Calculated properties

r²SCAN predicts that an unsupported 1.77-nm-thick nanosheet with (001) faces, made of niobium monoarsenide (I4₁md, No. 109) (asymmetric slab of 12 atomic layers, ordered N adlayer (8.3 atoms/nm²) on the Nb-terminated top surface, 300 K, transport along the higher-conductivity in-plane <100> direction) (remark: not checked against measurements; for the clean film: magnetic here, unlike the bulk, perhaps spuriously) has a ballistic conductance relative to the clean film along the same crystal direction of 1.36.
PBEsol on rescaled r2SCAN geometries gives an unsupported 1.07-nm-thick nanosheet with (001) faces, made of titanium disilicide (Fddd, No. 70) (axes a, b, c in increasing length, film of 5 atomic layers with an ordered N adsorbate layer of 5.1 atoms per nm² on top, conduction along [11̄0] at 300 K) (remark: not checked against measurements; for the clean film: functionals differ widely on its moments) a ballistic conductance relative to the clean film along the same crystal direction of 0.935.
RPBE on rescaled r2SCAN geometries gives a free-standing 0.72 nm thick (0001) film of TaN (P-6m2) (5 atomic layers, both faces Ta-terminated, with 6.7 O atoms/nm² adsorbed in an ordered layer on the top face, 300 K, current along [11-20]) (remark: not checked against measurements; a slightly lower magnetic state may exist; for the clean film: functionals differ widely on its moments) a ballistic conductance relative to the clean film along the same crystal direction of 0.931.
PBEsol on rescaled r2SCAN geometries predicts that an unsupported 1.09-nm-thick nanosheet with (110) faces, made of iridium (Fm3̄m, No. 225) (8-atomic-layer slab, ordered Cl adsorption on the top side at a coverage of 9.5 × 10¹⁴ atoms/cm², conduction along [11̄0] at 300 K) (remark: not checked against measurements; functionals differ widely on its moments; the adsorbed atoms are so close that they probably repel and overlap; for the clean film: a lower magnetic state may have been missed) has a ballistic conductance relative to the clean film along the same crystal direction of 0.907.